Calculated properties

| compound | space group | system | theory | remark | result |
|---|---|---|---|---|---|
| S/CoSi$_2$(111) (Si-terminated surface) | - | most favorable site, 2.0 S atoms nm⁻² | rev-vdW-DF2 | - | max. host atom displacement 0.18 Å; host deformation energy 0.21 eV |
| freestanding Hf$_{0.5}$Zr$_{0.5}$O$_2$ membrane with (101) faces and 5 cation layers, derived from the tetragonal P42/nmc polymorph | - | indexing cell: 3.6 × 3.6 × 5.2 Å, cation order: alternating Hf/Zr planes, H$_2$O coverage: 4 per 45 Å² cell on each face | one-shot HSE06 on r2SCAN+rVV10 orbitals and geometries | not checked against measurements | parent bulk phase energy with the monoclinic (P21/c) bulk set to zero 125.9 meV per cation |
| Ir | Fm-3m, #225 | unsupported (110) film with a thickness of 0.68 nm, made, 5 atomic layers thick, top surface covered by an ordered oxygen overlayer at 9.5 atoms nm⁻², T = 300 K, current ∥ [1-10], from atomic-sphere projections | DFT-r2SCAN | - | ballistic conductance projected onto the O adsorbate, normalized to the total 4.6 %; G$_{layer}$/G$_{total}$ (ballistic, layer 1 from the top) 17.6 %; G$_{layer}$/G$_{total}$ (ballistic, layer 2 from the top) 21.1 %; G$_{layer}$/G$_{total}$ (ballistic, layer 3 from the top) 13.8 %; G$_{layer}$/G$_{total}$ (ballistic, layer 4 from the top) 19.1 %; G$_{layer}$/G$_{total}$ (ballistic, layer 5 from the top) 23.8 % |
| CuAl | C2/m | antisite disorder, long-range order parameter 0.90, where 1 is ordered and 0 random | DFT-PBEsol | - | mass density 5.49 g/cm^3; ΔV/V$_0$ vs. the defect-free crystal with equal site count (uncertainty ≥ 0.5 percentage points) 0.6 % |
| cubic rocksalt (B1) Ga$_{0.75}$Sc$_{0.25}$N with 16.7% lutetium substitution on the cation sublattice | - | fully relaxed, single Ga$_{28}$Sc$_{12}$Lu$_8$N$_{48}$ SQS | HSE06 on r2SCAN+rVV10 geometries | not checked against measurements | ΔE$_{VBM}$ with respect to the wurtzite phase (aligned at anion sites) 0.72 eV; conduction-band offset relative to the wurtzite phase, aligned at the anions -0.18 eV |
| regular Hf-O bond near the interface of orthorhombic Hf0.5Zr0.5O2(100) on amorphous SiO2 | - | 0.2 Å into the orthorhombic Hf0.5Zr0.5O2 from interface 1, total charge 0, reaction: among the atoms of Hf-O + H2O, a step that breaks Hf-O, O-Si and O-H and forms O-H | HSE06 + transition-state theory with a kT/h prefactor | one path at one site in one model; a more direct path may be much lower; not checked against measurements | log10(k$_f$/s⁻¹) with zero-point energy correction at 125 °C 2.3; log10(k$_f$/s⁻¹) with zero-point energy correction at 400 °C 6.9; common logarithm of the zero-point-corrected back-reaction rate in s⁻¹ at 125 °C 5.6; common logarithm of the zero-point-corrected back-reaction rate in s⁻¹ at 400 °C 8.8 |
| aqueous cleavage of the Si-C bond of Si(OH)3-CH=CH2 (a cluster model of a low-k film, as made or after a plasma) by HF2⁻ | - | plus 3 explicit H2O, etchant conc. 1 M, proceeding associatively | ωB97M-V/C-PCM//B3LYP-D4 | this method missed its lab check | ΔG$_{RC}$ relative to isolated reactants (T = 25 °C) 6.2 kJ/mol; Gibbs free energy of the first transition state (Si-F bond formation) relative to the separated reactants at 25 °C 63.6 kJ/mol; Gibbs free energy change for forming the intermediate adduct from the separated reactants at 25 °C 34.1 kJ/mol; Gibbs energy at 25 °C of the second transition state, where the Si–C bond is cleaved and hydrogen is transferred, referenced to infinitely separated reactants 127.4 kJ/mol; ΔG of the product complex vs. separated reactants (25 °C) -91.9 kJ/mol |
| oxygen vacancy in 2:1:3 amorphous In-Ga-Zn oxide (In:Ga:Zn cation ratio) | - | structure 4, 162 atoms per cell | DFT-r2SCAN | a learned potential made the glass; not checked against measurements; the RPA puts such levels lower in energy; corrected for the glass's own relaxation | depth of the thermodynamic transition level ε(+2/0) below the CBM, using the most stable site for each charge -0.68 eV |
| SiI$_3$CH$_3$(ads) → CH$_3$(ads) + SiI$_3$(ads) on Mo$_3$Si(110) with Si termination | - | - | harmonic transition-state theory on rev-vdW-DF2 | this method missed its lab check on barriers | log10 of the forward rate constant in s⁻¹ at 200 °C -3.4; log10 of the forward rate constant in s⁻¹ at 300 °C -0.5; log10 of the forward rate constant in s⁻¹ at 400 °C 1.5; log10 of the reverse rate constant in s⁻¹ at 300 °C, per site at unit coverages -2.1; log10 of the reactive sticking coefficient at 300 °C -0.1 |
| As substituting for Si at the Σ5 (001) twist grain boundary in diamond-cubic Si | - | substituting for Si 0.7 Å from the boundary plane, charge 0, one solute atom per 1.48 nm² | DFT-r2SCAN | not checked against measurements; a carrier is delocalized, so it depends on the cell's size | ΔE$_{seg}$ (bulk Si substitutional reference, negative = exothermic segregation) -0.19 eV |
| amorphous In-Ga-Zn oxide (In:Ga:Zn = 3:1:2) | - | In atom (bonded to 6 O; 3.84 Å from the defect) at an O vacancy holding one H (charge +1; as H on metal; the missing O was bonded to 2 In and 2 Zn; nearest metals Zn at 1.9 Å, In at 2.1 Å, In at 2.9 Å, Zn at 3.1 Å and Ga at 3.1 Å) | HSE06 on r2SCAN geometries | such values missed their lab check, which had only other elements; a learned potential made the glass | ¹¹⁵In nuclear quadrupole coupling constant (C_Q) -227 MHz |
| bare Ru(0001) | - | reaction Ru(EtCp)(dmpd) → C14H19Ru* + H* (by C-H scission; Ru(EtCp)(dmpd) = (2,4-dimethylpentadienyl)(ethylcyclopentadienyl)ruthenium) at a full inhibitor layer of trimethoxy(propyl)silane (bound by Si(nPr)(OMe)3 → SiC6H15O3* + ½ H2; 1.9 per nm²), 1.57 nm² cell, gas at 10 Pa | transition-state theory on optB88-vdW//r2SCAN+rVV10 | not checked against measurements; a product has no bond to the surface, and might desorb; an unconfirmed saddle; with estimated vibrations | log k$_b$ (base 10, backward reaction, s⁻¹) at 250 °C 7.9 |
| aqueous [Ru(NO3)(H2O)5]⁺ | - | octahedral, singlet, ligand bound by 1 O; ligand, in any protonation state: nitrate | ωB97M-V/SMD//B3LYP-D4 with 12 explicit outer waters | - | intrinsic atomic orbital charge summed over the explicit outer waters 0.42 e |
| alpha-quartz O$_2$Si | - | copper interstitial defect, charge +2, spin 1/2, about C1 symmetry, nucleus: O with 2 Si at 1.63 to 1.67 Å, 2.4 Å from the atom with the most spin | DFT-HSE06 | - | isotropic hyperfine parameter a for ¹⁷O -12.2 MHz; anisotropic ¹⁷O hyperfine coupling constant b (A∥ = a + 2b) -3.15 MHz; spin density integrated over the atom's Voronoi cell 0.014 electrons; s contribution to the site's PAW-sphere spin magnetisation 0.002 electrons; p-projected spin magnetization within the atom's PAW sphere 0.013 electrons |
| GaInO$_4$Zn | P2/m, #10 | substitutional hafnium on the indium site adjacent to a vacancy on the oxygen sublattice, with cation ordering, the In site having 6 O at 2.19 Å on average and the O site 1 Ga + 3 In at 2.15 Å on average, spin moment 1 μB at charge +2 and 0 μB at charge +1, metastable form taken at charge +1 | DD-r2SCAN | one charge is never the lowest (negative U); the pair isn't bound at some charges; such barriers missed their lab check, and real ones can be far lower | ΔE$_b$ for electron capture, q = +2 (classical, from potential energy curves along the configuration coordinate) 0.00 eV; Marcus barrier for conduction-band electron capture by the +2 charge state 0.01 eV; classical hole capture barrier at charge +1 from the configuration coordinate diagram 1.01 eV; nonradiative hole capture barrier in the Marcus approximation, charge state +1 before capture 1.21 eV |
| palladium adatom on copper (111) | - | - | transition-state theory on r2SCAN+rVV10 | this method missed its lab check on barriers; only a scale, as the barrier is under 3 kT | per-path rate constant for hopping in the lowest-barrier direction at 25 °C 3.2e+11 s⁻¹; per-path rate constant for hopping in the lowest-barrier direction at 100 °C 4.5e+11 s⁻¹; per-path rate constant for hopping in the lowest-barrier direction at 250 °C 6.8e+11 s⁻¹; per-path rate constant for hopping in the lowest-barrier direction at 400 °C 8.5e+11 s⁻¹ |
| amorphous gallium zinc oxide with an atomic Ga:Zn ratio of 1:5 | - | Zn atom (neighbours O at 1.94, 1.96 and 1.98 Å; H at 1.72 and 1.82 Å; nearest metal Ga at 3.05 Å; 1.72 Å from the defect) at an O vacancy holding two H (charge +1; as two H on metals; the missing O was bonded to 2 Ga and 1 Zn; nearest metals Ga at 1.7 Å, Zn at 1.8 Å, Ga at 2.9 Å, Zn at 3.5 Å and Zn at 3.5 Å) | LAK on r2SCAN geometries | a learned potential made the glass; the isotropic part lacks core polarization; this form is never the stable one in HSE06 | isotropic ⁶⁷Zn hyperfine coupling constant -70.8 MHz; ⁶⁷Zn hyperfine coupling A$_{xx}$ (smallest-magnitude principal value) -51.6 MHz; ⁶⁷Zn HFC tensor principal value of intermediate magnitude -69.2 MHz; principal ⁶⁷Zn HFCC (largest in magnitude) -91.5 MHz |
| tetragonal (P42/nmc) Hf$_{0.5}$Zr$_{0.5}$O$_2$ co-doped with 6.25 at.% Al and 6.25 at.% Ta (cation basis) | - | fully relaxed, single Hf$_{14}$Zr$_{14}$Al$_2$Ta$_2$O$_{64}$ SQS | DFT-r2SCAN | the same calculation in r2SCAN+rVV10 missed its lab check; the tetragonal cell is distorted, and is tetragonal only on average; functionals disagree widely | ε$_r$^S (static, mean) 25.9; minimum principal static dielectric constant (clamped, constant strain) 16.9; intermediate principal static κ at fixed strain 28.8; maximum principal static dielectric constant, strain-clamped 32.0 |
| wurtzite Al0.83Sc0.17N with Gd on 16.7% of the cation sites | - | stress-free, one quasi-random Al32Sc8Gd8N48 cell, uniform polarization reversal through the layered hexagonal structure | DFT-PBEsol | - | half of the polarisation reversal 2P_s along the c-axis 107.5 μC/cm2 |
| intermediate in the gas-phase ligand metathesis Rh(CH$_2$CHCH$_2$)(CO)$_2$ + SiH$_2$Cl$_2$ → RhCl(CO)$_2$ + SiH$_2$ClCH$_2$CHCH$_2$ | - | singlet state, reacting bonds present: old Rh–C and new Rh–Cl only | ωB97X-D3(BJ) | - | scissile Rh–C bond distance 2.11 Å; Mayer bond order for the rhodium–carbon bond that undergoes cleavage in the reaction 1.51; scissile Si–Cl bond distance 2.74 Å; Mayer bond order for the silicon–chlorine bond that undergoes cleavage in the reaction 0.18; r_Rh–Cl (bond formed during the reaction) 2.38 Å; Rh-Cl MBO (bond formed on reaction) 0.80 |
| polar o-HfO$_2$ co-doped on the cation sublattice with Ca (3.12%) and Nb (6.25%) | - | cell and ions relaxed to zero stress, single Hf$_{29}$Nb$_2$CaO$_{64}$ SQS cell, single-domain state, 1 along the long axis, 3 along P measured from the fluorite phase | DFT-HSE06 | not checked against measurements | second-order elastic constant C11 356 GPa; second-order elastic constant C22 408 GPa; second-order elastic constant C33 401 GPa; second-order elastic constant C23 129 GPa; second-order elastic constant C13 100 GPa; second-order elastic constant C12 134 GPa |
| NH$_2$/NH-terminated β-Si$_3$N$_4$(0001) (6.0 NH$_2$ nm⁻², 6.0 NH nm⁻²) | - | cell's unreacted N-H bonds (11, held in place) around the step N-MoF5* + NH3 → N-MoF4(NH2)* + HF (earlier: MoF6 binds at N-H and loses F as HF; one surface proton had also moved), in-plane cell area of 1.5 nm² | PBEsol Born charges | not checked against measurements; rough, from few k-points | total IR intensity of their stretching modes before the reaction step (electric field normal to the surface) 124 km/mol |
| rutile TiO$_2$ supercell (8 formula units) with 1 Al substituting for Ti and 1 F for O | - | most stable configuration found, (101)-oriented film pseudomorphic on IrO$_2$, P1 symmetry | r2SCAN+rVV10 | not checked against measurements; for one orientation of the dopants | calculated energy band gap 2.5 eV |
| GaAs | F-43m | B on Ga's site at the intrinsic stacking fault on (111), charge 0 | HSE06 on r2SCAN geometries (VASP) | not checked against measurements | ΔE$_{seg}$ (site adjacent to the fault plane, nearest position, negative = segregation favored) 0.035 eV; E$_{seg}$ at the most stable site near the fault, negative for binding -0.009 eV |
| HCl-adsorbed rutile SnO$_2$(110) (surface density 4.7 HCl nm⁻², no preadsorbed species) | - | reaction HCl(g) → HCl(surface, split or whole), surface area of 1.29 nm² per cell | rev-vdW-DF2//r2SCAN+rVV10 | not checked against measurements; sensitive to the slab's thickness | coverage-averaged reaction energy, 0 → this coverage -1.83 eV; average reaction energy from 3.1 per nm² to this coverage -1.48 eV |
| fluorinated m-HfO$_2$(-111), F areal density 18.3 × 10¹⁴ cm⁻² | - | ligand transfer F* + AlCl(CH3)2 → CH3* + AlFCl(CH3), which hands CH3 to a top Hf atom (originally bonded to 5 F and 3 O; already with 1 CH3 in place of as many F), surface area of 1.31 nm² per cell | rev-vdW-DF2//r2SCAN+rVV10 | not checked against measurements; a surface atom is also pulled from its site; the product has a lower form; the starting surface has a lower form; the surface is metastable, as it has a lower form | energy change of reaction, separated reactants to products after desorption 0.87 eV; energy to desorb the gaseous product 1.90 eV |
| polar orthorhombic (Pca21) ZrO2 with Mg on 6.25% of the cation sites and compensating vacancies on 3.12% of the O sites | - | (001) film at 0% biaxial strain, one quasi-random Zr30Mg2O62 cell | DFT-r2SCAN | not checked against measurements; linear only in small fields | ε$_r$^S (static, mean) 31.0; ε$_⊥$ (static, normal to the film plane, fixed strain) 43.8; ε$_{11}$^S (static, a = long axis) 21.2; static dielectric constant along b at fixed strain 27.8; ε$_{33}$^S (static, polar axis c) 43.8 |
| wurtzite Al0.67Sc0.33N with Mg on 4.17% of the cation sites and Si on 4.17% of the cation sites | - | stress-free, one quasi-random Al28Sc16Si2Mg2N48 cell, single domain | DFT-r2SCAN | the same calculation in r2SCAN+rVV10 missed its lab check | piezoelectric tensor component d$_{33}$ 20.5 pm/V; piezoelectric tensor component d$_{31}$ -7.5 pm/V; piezoelectric tensor component d$_{15}$ -2.5 pm/V; clamped-film piezoelectric coefficient d33,f along c 11.28 pm/V |
| 2H-AlN | - | substitutional arsenic on the nitrogen site, zero net charge | DFT-HSE06 | - | distance between As and its 3 nearest Al neighbours 2.21 Å; harmonic arsenic–aluminum stretch constant for the 3 closest aluminum atoms 14.7 eV/Å²; distance between As and its 4th closest Al neighbour 2.26 Å; As–Al stretching force constant for the 4th nearest Al atom 11.5 eV/Å² |
| Ca-doped polar orthorhombic HfO$_2$ (Pca2₁) with Ca on 3.12% of cation sites and charge-compensating vacancies on 1.56% of O sites | - | Hf$_{31}$CaO$_{63}$ SQS (one configuration), (001) film strained biaxially by -2%, collective polarization reversal with role reversal of polar and spacer layers | DFT (LDA) | not checked against measurements | ferroelectric switching energy barrier 72.6 meV per formula unit; energy of the switched state referenced to the as-built state, dopants staying on the same sites 25.7 meV per formula unit; half of the polarisation reversal 2P_s along the c-axis 57.4 μC/cm2 |
| clean W(110) | - | reaction [C2H3O2]* + Mo(PhEt)2 → [C2H3O2]Mo(PhEt)* + PhEt (Mo(PhEt)2 = bis(ethylbenzene)molybdenum) at a full inhibitor layer of acetic acid (bound by AcOH → C2H3O2* + ½ H2; 7.4 per nm²), less one molecule per cell,, 1.48 nm² supercell, gas pressure 10 Pa | transition-state theory on r2SCAN+rVV10 | not checked against measurements; from a constrained structure, not a true saddle; the top may be a constrained point on the way into the layer; the true top may be higher; with estimated vibrations | log10 of the pre-exponential factor for the reaction from the adsorbed state in s⁻¹ at 250 °C 11.6; log10 of the first-order rate constant for reaction of the adsorbed species, in s⁻¹, at 250 °C -17.1 |
| aqueous-phase scission of the silicon–oxygen bond in SiF$_3$-OSiH$_3$ (a molecular model for SiO$_2$) by the NH$_2$O⁻ ion | - | plus 3 explicit H2O, etchant conc. 1 M, proceeding associatively | ωB97M-V/SMD//B3LYP-D4 | this method missed its lab check | electronic energy of the fourth transition state relative to the separated reactants (Si-O forms) -122.7 kJ/mol; ΔE(INT4, adduct) vs. separated reactants -158.8 kJ/mol; electronic energy of the fifth transition state relative to the separated reactants (Si-O breaks and H transfer) -93.3 kJ/mol; electronic energy of the product complex relative to the isolated reactants -140.2 kJ/mol |